Simulation summary

compound & space group & case & functional & remark & result \\
\hline
InGaZnO$_{4}$ (amorphous, quench rate = 3 K/ps) & - & O atom (neighbours Ga at 1.83 Å (which has 5 O), Zn at 2.03 Å (4 O), In at 2.14 Å (6 O), In at 2.25 Å (5 O); 3.19 Å from the defect) at an O vacancy (charge 0; the missing O was bonded to 2 In and 1 Ga; nearest metals Ga at 1.6 Å, In at 1.8 Å, In at 2.4 Å, Ga at 3.3 Å and Zn at 3.4 Å) & HSE06 ΔSCF on r2SCAN geometries & not checked against measurements; a learned potential made the glass & ΔBE(O 1s) relative to the O mean in the defect-free film -0.02 eV \\
monoclinic hafnium oxide & P2$_{1}$/c & nearest-neighbor Si$_{Hf}$–N$_{i}$ pair, charge +3, atom: O with 1 N at 1.39 Å and 2 Hf at 2.18 to 2.37 Å, 1.4 Å from the defect & PBEsol ΔSCF on r2SCAN geometries & such values missed their lab check & O 1s XPS chemical shift vs. the equivalent site in the defect-free crystal 2.83 eV; O 1s core-level shift with respect to the site-averaged pristine bulk value 2.59 eV \\
hydroxyl-terminated wurtzite ZnO(0001) with bridging OH at a surface density of 5.6 nm⁻² & - & O atom (bonded to H and C, and to Zn of the surface; donating an H bond to O) of intact adsorbed MeOH, surface coverage 0.92 nm⁻² & r2SCAN ΔSCF on r2SCAN+rVV10 geometries & not checked against measurements; the slab has an unscreened polarization field; a bond of the surface opens & O 1s CLS (ref. O bonded to H and C in MeOH gas) -3.09 eV; initial-state part of the O 1s shift (relative to O bonded to H and C in gaseous MeOH) -0.74 eV; final-state (screening) part of the O 1s shift (relative to O bonded to H and C in gaseous MeOH) -2.35 eV \\
amorphous mixed oxide of indium, gallium and zinc in the atomic proportions 2:1:1 & - & O atom (neighbours Ga at 1.94 Å (which has 4 O), Zn at 2.06 Å (5 O), In at 2.07 Å (6 O), In at 2.23 Å (5 O)), defect-free, melt-quenched sample 4 & LAK ΔSCF on r2SCAN geometries & not checked against measurements; a learned potential made the glass & ΔBE(O 1s) relative to the O mean in the defect-free film 0.13 eV \\